First-principles data

| Crystal | Symmetry | Case | Functional | Result |
|---|---|---|---|---|
| trigonal Ga5AlP4As2 | P3m1, #156 | -0.8% uniaxial strain parallel to [11-20] | PET-OMat-S (machine-learned potential) | energy relative to the unstrained structure 0.438 meV per atom; longitudinal stress in uniaxial tension (+) or compression (−) -0.819 GPa |
| monoclinic ordered WSe0.25S1.75 | Cm, #8 | -1.2% isotropic strain within the (100) plane | PET-OMat-S+D3(BJ) (machine-learned potential) | energy relative to the unstrained structure 4.338 meV per atom; average of the two in-plane principal stresses (tension taken as positive) -3.311 GPa |